First-principles data

crystal  case  theory  remark  Zn 2p3/2 binding energy shift relative to the substrate peak [eV]
hydroxylated wurtzite ZnO(0001), with 5.6 bridging OH per nm²  surface Zn atom (bonded to 4 O; 1.3 Å below the adsorbate-free surface's top heavy atom; Zn-O 1.95 to 2.11 Å; one of 2 alike) beside the adsorbed product of the step O-H* + O-GaMe2* → (O)2GaMe* + CH4 (earlier: GaMe3 binds at O-H and loses Me as CH4), coverage 0.92 per nm²  PBEsol ΔSCF on r²SCAN+rVV10 geometries  its lab check passed, but had no case like this; the slab has an unscreened polarization field; the slab's own field lowers the top's lines by roughly 0.2 eV against the substrate's; the product may have lower forms  0.50